Q: What does ωB97M-V//ωB97X-D3(BJ) give for gaseous Zn(NHtBu) (name: (tert-butylamido)zinc) (remark: the ion is at best metastable)?
A: The change in the cation's energy on relaxing from the neutral's geometry is -0.20 eV.

Task: estimate the ωB97M-V//ωB97X-D3(BJ) result for gaseous SnCl3(OiPr) (name: trichloro(isopropoxo)tin) (remark: the ion is at best metastable).
Answer: change in the cation's energy on relaxing from the neutral's geometry -0.77 eV

Task: estimate the ωB97M-V//ωB97X-D3(BJ) result for gaseous SiEt(NMe2)3 (name: tris(dimethylamino)(ethyl)silane).
Answer: change in the cation's energy on relaxing from the neutral's geometry -0.38 eV

Task: estimate the ωB97M-V//ωB97X-D3(BJ) result for gaseous SiCpMe (name: (cyclopentadienyl)(methyl)silicon).
Answer: change in the cation's energy on relaxing from the neutral's geometry -0.90 eV

Task: estimate the ωB97M-V//ωB97X-D3(BJ) result for gaseous Mo(OEt) (name: ethoxomolybdenum).
Answer: change in the cation's energy on relaxing from the neutral's geometry -0.16 eV and change in the anion's energy on relaxing from the neutral's geometry -0.05 eV

Task: estimate the ωB97M-V//ωB97X-D3(BJ) result for gaseous SeH(NMe2) (name: (dimethylamido)hydridoselenium).
Answer: change in the cation's energy on relaxing from the neutral's geometry -1.26 eV

Task: estimate the ωB97M-V//ωB97X-D3(BJ) result for gaseous MoOF (name: fluorooxomolybdenum).
Answer: change in the cation's energy on relaxing from the neutral's geometry -0.16 eV and change in the anion's energy on relaxing from the neutral's geometry -0.04 eV

Q: What does ωB97M-V//ωB97X-D3(BJ) give for gaseous AlFI (name: fluoroiodoaluminium)?
A: The change in the cation's energy on relaxing from the neutral's geometry is -0.86 eV and the change in the anion's energy on relaxing from the neutral's geometry is -0.56 eV.